Within r²SCAN on r²SCAN+rVV10 geometries, a (100)-oriented freestanding β-Ga2O3 (C2/m) film 6 cation layers thick (12.2 × 3.0 × 5.8 Å cell setting, 2×1 lateral supercell, uptake of 4 H2O per 35 Å² of each surface) (remark: not checked against measurements) is found to have an energy relative to the bulk β (C2/m) phase and free H2O at 0 K of -118.1 meV per cation.